With r²SCAN, we obtain for La8FeSn2 (space group C2/m) a DOS at the Fermi level of 0.84 per eV per atom.
Calculations on LaMnS3 (space group Pnma) with r²SCAN yield a DOS at the Fermi level of 0.092 per eV per atom.
With r²SCAN, we obtain for Hf3Ni2Pt2As4 (space group Pm) a DOS at the Fermi level of 0.23 per eV per atom.
With r²SCAN, we obtain for TbAs (space group Fm-3m) a DOS at the Fermi level of 0.083 per eV per atom.